[PET-OMAD-S (machine-learned potential)] Ag2HfIr [P4/mmm]: formation energy from the elements = -0.22 eV per atom
[r2SCAN] AsCaMgPSr [Cmc21] (remark: without LO-TO splitting): top zone-centre optical mode = 311 1/cm
[PBEsol] HfPtRhSi [I-4m2], lattice fixed to that of HfRhPtAl: electronic DOS in a window of about ±0.2 eV centered on the Fermi energy = 0.943 states/eV per atom, average Fermi velocity = 2.265 10⁵ m/s, direction-averaged ω_p = 3.609 eV, orientationally averaged ρλ figure of merit = 10.33 10⁻¹⁶ Ω m², ρ × λ parallel to the c axis = 10.79 10⁻¹⁶ Ω m²
[r2SCAN] Hg5MgS2Te4 [P3m1]: formation energy from the elements = -0.31 eV per atom
[PBEsol] ordered Mg0.5Zn0.5Hf0.5Ti0.5N2 [P2/m], +1.2% equibiaxial strain in (001): frequency of the lowest Γ-point optical mode (negative values denote imaginary frequencies) = -209.5 1/cm
[r2SCAN] AgNi4W [F-43m]: total EPC strength λ = 0.563, electron mean free path at room temperature = 3.801 nm
[vdW-DF3-opt2] BeHgS2 [P-4m2] (remark: without LO-TO splitting): top zone-centre optical mode = 528 1/cm
[PET-OMAD-S (machine-learned potential)] Cd4SeTe3 [Amm2]: formation energy from the elements = -0.41 eV per atom